Relaxed structures from a DFT study of the reaction Me* → CH2* + H* (ligand's decomposition on a metal; following CH4 → Me* + H) on bare Ta(110)

They can include metastable forms and reference structures, such as a clean host or a free molecule. Learned potentials proposed many of the starting structures, and made any amorphous part.

A slab (CH3Ta64), relaxed in r2SCAN+rVV10 with the first 32 atoms held:
68
Lattice="11.4097 0 0 -3.8032 10.7572 0 0 0 22.5" pbc="T T F"
Ta 0.951 1.345 6
Ta 3.803 1.345 6
Ta 6.656 1.345 6
Ta 9.508 1.345 6
Ta 0 4.034 6
Ta 2.852 4.034 6
Ta 5.705 4.034 6
Ta 8.557 4.034 6
Ta -0.951 6.723 6
Ta 1.902 6.723 6
Ta 4.754 6.723 6
Ta 7.606 6.723 6
Ta -1.902 9.412 6
Ta 0.951 9.412 6
Ta 3.803 9.412 6
Ta 6.656 9.412 6
Ta 0 0 8.329
Ta 2.852 0 8.329
Ta 5.705 0 8.329
Ta 8.557 0 8.329
Ta -0.951 2.689 8.329
Ta 1.902 2.689 8.329
Ta 4.754 2.689 8.329
Ta 7.606 2.689 8.329
Ta -1.902 5.379 8.329
Ta 0.951 5.379 8.329
Ta 3.803 5.379 8.329
Ta 6.656 5.379 8.329
Ta -2.852 8.068 8.329
Ta 0 8.068 8.329
Ta 2.852 8.068 8.329
Ta 5.705 8.068 8.329
Ta 0.948 1.346 10.646
Ta 3.8 1.346 10.649
Ta 6.66 1.34 10.641
Ta 9.51 1.344 10.647
Ta -0.002 4.032 10.64
Ta 8.563 4.032 10.641
Ta -0.96 6.726 10.648
Ta 0.945 9.42 10.648
Ta 3.804 9.415 10.64
Ta 6.653 9.414 10.647
Ta 2.848 4.036 10.65
Ta 5.709 4.031 10.651
Ta 1.897 6.727 10.682
Ta 4.75 6.727 10.651
Ta 7.604 6.726 10.65
Ta -1.91 9.419 10.652
Ta 2.83 0.012 12.897
Ta 5.695 0.01 12.871
Ta 11.391 0.015 12.887
Ta -0.935 2.703 12.884
Ta 1.897 2.702 12.886
Ta 4.763 2.666 12.89
Ta 7.615 2.683 12.877
Ta 3.858 5.339 12.859
Ta 0.948 5.39 12.939
Ta 6.681 5.377 12.891
Ta 9.495 5.385 12.871
Ta -0.039 8.095 12.908
Ta 2.841 8.067 12.94
Ta 5.69 8.069 12.887
Ta 8.537 8.085 12.896
Ta 4.747 10.739 12.883
C 1.352 7.112 14.621
H 1.302 6.09 15.071
H 2.298 7.501 15.071
H 0.563 7.67 15.162

A slab (CH3Ta64), relaxed in r2SCAN+rVV10 with the first 32 atoms held:
68
Lattice="11.4097 0 0 -3.8032 10.7572 0 0 0 22.5" pbc="T T F"
Ta 0.951 1.345 6
Ta 3.803 1.345 6
Ta 6.656 1.345 6
Ta 9.508 1.345 6
Ta 0 4.034 6
Ta 2.852 4.034 6
Ta 5.705 4.034 6
Ta 8.557 4.034 6
Ta -0.951 6.723 6
Ta 1.902 6.723 6
Ta 4.754 6.723 6
Ta 7.606 6.723 6
Ta -1.902 9.412 6
Ta 0.951 9.412 6
Ta 3.803 9.412 6
Ta 6.656 9.412 6
Ta 0 0 8.329
Ta 2.852 0 8.329
Ta 5.705 0 8.329
Ta 8.557 0 8.329
Ta -0.951 2.689 8.329
Ta 1.902 2.689 8.329
Ta 4.754 2.689 8.329
Ta 7.606 2.689 8.329
Ta -1.902 5.379 8.329
Ta 0.951 5.379 8.329
Ta 3.803 5.379 8.329
Ta 6.656 5.379 8.329
Ta -2.852 8.068 8.329
Ta 0 8.068 8.329
Ta 2.852 8.068 8.329
Ta 5.705 8.068 8.329
Ta 0.948 1.346 10.646
Ta 9.509 1.347 10.639
Ta 6.65 1.352 10.648
Ta 0.001 4.032 10.648
Ta 2.85 4.036 10.647
Ta 5.701 4.035 10.65
Ta 8.562 4.029 10.641
Ta -0.945 6.721 10.64
Ta 1.9 6.722 10.64
Ta -1.904 9.416 10.65
Ta 0.941 9.415 10.648
Ta 3.795 1.351 10.651
Ta 4.75 6.726 10.651
Ta 7.611 6.72 10.652
Ta 3.799 9.416 10.681
Ta 6.652 9.416 10.651
Ta 2.833 0.019 12.896
Ta 5.665 0.027 12.906
Ta 8.546 0.001 12.939
Ta 11.395 -0.001 12.887
Ta 1.882 2.703 12.887
Ta 4.73 2.702 12.896
Ta 7.595 2.7 12.87
Ta 10.452 2.668 12.884
Ta -1.892 5.373 12.877
Ta 0.967 5.391 12.882
Ta 3.799 5.394 12.887
Ta 6.665 5.354 12.89
Ta 5.761 8.028 12.859
Ta -2.828 8.067 12.89
Ta -0.015 8.074 12.87
Ta 2.849 8.079 12.939
C 3.252 9.803 14.618
H 3.203 8.78 15.068
H 4.199 10.192 15.068
H 2.463 10.36 15.161

A slab (CH3Ta64), relaxed in r2SCAN+rVV10 with the first 32 atoms held:
68
Lattice="11.4097 0 0 -3.8032 10.7572 0 0 0 22.5" pbc="T T F"
Ta 0.951 1.345 6
Ta 3.803 1.345 6
Ta 6.656 1.345 6
Ta 9.508 1.345 6
Ta 0 4.034 6
Ta 2.852 4.034 6
Ta 5.705 4.034 6
Ta 8.557 4.034 6
Ta -0.951 6.723 6
Ta 1.902 6.723 6
Ta 4.754 6.723 6
Ta 7.606 6.723 6
Ta -1.902 9.412 6
Ta 0.951 9.412 6
Ta 3.803 9.412 6
Ta 6.656 9.412 6
Ta 0 0 8.329
Ta 2.852 0 8.329
Ta 5.705 0 8.329
Ta 8.557 0 8.329
Ta -0.951 2.689 8.329
Ta 1.902 2.689 8.329
Ta 4.754 2.689 8.329
Ta 7.606 2.689 8.329
Ta -1.902 5.379 8.329
Ta 0.951 5.379 8.329
Ta 3.803 5.379 8.329
Ta 6.656 5.379 8.329
Ta -2.852 8.068 8.329
Ta 0 8.068 8.329
Ta 2.852 8.068 8.329
Ta 5.705 8.068 8.329
Ta 0.941 1.347 10.649
Ta 9.507 1.343 10.641
Ta 6.661 1.354 10.631
Ta 0.001 4.033 10.645
Ta 5.705 4.036 10.646
Ta 8.561 4.031 10.639
Ta -0.952 6.713 10.627
Ta 7.614 6.718 10.646
Ta 3.791 1.348 10.656
Ta 2.849 4.04 10.658
Ta 1.906 6.728 10.654
Ta 4.76 6.719 10.651
Ta -1.902 9.416 10.656
Ta 0.951 9.415 10.66
Ta 3.798 9.411 10.669
Ta 6.658 9.409 10.658
Ta 2.822 0.006 12.912
Ta 5.682 0.048 12.906
Ta 11.393 0.024 12.897
Ta 1.863 2.694 12.9
Ta 4.716 2.719 12.874
Ta 7.603 2.675 12.873
Ta 10.44 2.684 12.879
Ta -1.886 5.379 12.876
Ta 0.983 5.385 12.871
Ta 3.832 5.377 12.901
Ta 6.687 5.353 12.891
Ta 5.733 8.026 12.887
Ta -2.842 8.079 12.882
Ta -0.011 8.051 12.913
Ta 4.751 10.721 12.919
Ta 2.85 8.089 12.958
H 4.36 9.011 13.977
C 0.985 9.412 14.299
H 0.455 8.732 15.005
H 1.451 10.113 15.027

A slab (CH3Ta64), relaxed in r2SCAN+rVV10 with the first 32 atoms held:
68
Lattice="11.4097 0 0 -3.8032 10.7572 0 0 0 22.5" pbc="T T F"
Ta 0.951 1.345 6
Ta 3.803 1.345 6
Ta 6.656 1.345 6
Ta 9.508 1.345 6
Ta 0 4.034 6
Ta 2.852 4.034 6
Ta 5.705 4.034 6
Ta 8.557 4.034 6
Ta -0.951 6.723 6
Ta 1.902 6.723 6
Ta 4.754 6.723 6
Ta 7.606 6.723 6
Ta -1.902 9.412 6
Ta 0.951 9.412 6
Ta 3.803 9.412 6
Ta 6.656 9.412 6
Ta 0 0 8.329
Ta 2.852 0 8.329
Ta 5.705 0 8.329
Ta 8.557 0 8.329
Ta -0.951 2.689 8.329
Ta 1.902 2.689 8.329
Ta 4.754 2.689 8.329
Ta 7.606 2.689 8.329
Ta -1.902 5.379 8.329
Ta 0.951 5.379 8.329
Ta 3.803 5.379 8.329
Ta 6.656 5.379 8.329
Ta -2.852 8.068 8.329
Ta 0 8.068 8.329
Ta 2.852 8.068 8.329
Ta 5.705 8.068 8.329
Ta 0.955 1.35 10.631
Ta 9.51 1.344 10.64
Ta 0.002 4.028 10.637
Ta 2.852 4.034 10.645
Ta 8.554 4.033 10.646
Ta -0.95 6.718 10.643
Ta 1.899 6.713 10.617
Ta 6.642 1.35 10.657
Ta 3.799 1.351 10.652
Ta 5.7 4.039 10.655
Ta 4.754 6.732 10.658
Ta 7.607 6.722 10.655
Ta -1.903 9.416 10.661
Ta 0.943 9.417 10.655
Ta 3.8 9.42 10.658
Ta 6.655 9.406 10.66
Ta 2.834 0.032 12.906
Ta 5.657 0.017 12.925
Ta 8.555 0.013 12.932
Ta 1.881 2.686 12.882
Ta 4.716 2.71 12.906
Ta 7.56 2.704 12.88
Ta 10.449 2.692 12.874
Ta 9.516 5.349 12.885
Ta 0.966 5.382 12.867
Ta 3.835 5.382 12.872
Ta 6.671 5.393 12.901
Ta -2.807 8.017 12.891
Ta 2.813 8.049 12.9
Ta -0.013 8.092 12.872
Ta -3.789 10.736 12.886
Ta 5.722 8.094 12.953
H 6.235 9.812 13.949
C 3.584 9.495 14.299
H 3.245 8.657 14.959
H 3.936 10.209 15.07

A slab (CH3Ta64), relaxed in r2SCAN+rVV10 with the first 32 atoms held:
68
Lattice="11.4097 0 0 -3.8032 10.7572 0 0 0 22.5" pbc="T T F"
Ta 0.951 1.345 6
Ta 3.803 1.345 6
Ta 6.656 1.345 6
Ta 9.508 1.345 6
Ta 0 4.034 6
Ta 2.852 4.034 6
Ta 5.705 4.034 6
Ta 8.557 4.034 6
Ta -0.951 6.723 6
Ta 1.902 6.723 6
Ta 4.754 6.723 6
Ta 7.606 6.723 6
Ta -1.902 9.412 6
Ta 0.951 9.412 6
Ta 3.803 9.412 6
Ta 6.656 9.412 6
Ta 0 0 8.329
Ta 2.852 0 8.329
Ta 5.705 0 8.329
Ta 8.557 0 8.329
Ta -0.951 2.689 8.329
Ta 1.902 2.689 8.329
Ta 4.754 2.689 8.329
Ta 7.606 2.689 8.329
Ta -1.902 5.379 8.329
Ta 0.951 5.379 8.329
Ta 3.803 5.379 8.329
Ta 6.656 5.379 8.329
Ta -2.852 8.068 8.329
Ta 0 8.068 8.329
Ta 2.852 8.068 8.329
Ta 5.705 8.068 8.329
Ta 0.944 1.349 10.646
Ta 9.509 1.355 10.628
Ta -0.003 4.037 10.639
Ta 2.852 4.032 10.646
Ta 8.557 4.035 10.646
Ta -0.949 6.725 10.641
Ta 1.897 6.714 10.631
Ta 3.798 1.349 10.651
Ta 6.652 1.339 10.654
Ta 5.708 4.028 10.658
Ta 4.766 6.72 10.656
Ta 7.617 6.721 10.65
Ta -1.903 9.416 10.658
Ta 0.957 9.414 10.669
Ta 3.804 9.41 10.661
Ta 6.656 9.409 10.656
Ta 2.825 0.042 12.889
Ta 8.568 0.017 12.915
Ta 1.872 2.714 12.89
Ta 4.725 2.692 12.901
Ta 7.573 2.683 12.87
Ta 10.445 2.689 12.876
Ta -1.883 5.385 12.879
Ta 0.954 5.391 12.872
Ta 3.841 5.35 12.874
Ta 6.694 5.373 12.901
Ta -2.835 8.044 12.897
Ta 2.875 8.021 12.907
Ta 0.004 8.105 12.919
Ta 5.734 8.064 12.911
Ta 7.596 10.746 12.881
Ta 1.905 10.736 12.958
H 0.396 9.813 13.977
C 3.768 9.414 14.301
H 3.3 8.71 15.026
H 4.295 10.093 15.01
